First-principles data

CaGa2As2O7 (R32), S substituting for O (2-fold site), 1 in 21
functional: HSE
substitutional energy: 2.46 eV

CoPdNi5 (#160)
functional: EAM (force field)
Voigt–Reuss–Hill shear modulus: 67.47 GPa
aggregate Young's modulus Y (VRH): 178.6 GPa
C11: 285.0 GPa
C12: 124.9 GPa
C13: 102.2 GPa
C33: 293.0 GPa

ScIn2GaN4 (010) (#8), 6.4 Å film
functional: r2SCAN+D3(BJ)-ATM
valence band maximum below the vacuum level: 4.54 eV

Sb2OS2 (antimony oxysulfide) (#36)
functional: GGA-PBEsol
bulk modulus B_0: 45 GPa

Zr2AgIn (110) (#123), 6.6 Å film
functional: HISS
theoretical band gap: 0.00 eV

ZrPt2S2Se4 (Cm)
functional: r2SCAN+D3(BJ)
electron band mass: 0.43 m_e

CaNiGa6 (#123), In substitutional on Ga (9-fold site), 1 in 24
functional: r²SCAN
density of electronic states g(E) within roughly 0.4 eV on either side of the Fermi level: 0.262 states/eV per atom

Ti4AuInC2 (11-20) (#187), 7.7 Å film
functional: r2SCAN+SOC
remark: doubtful: it includes the strain energy of another functional's geometry
γ_surf: 2.18 J/m2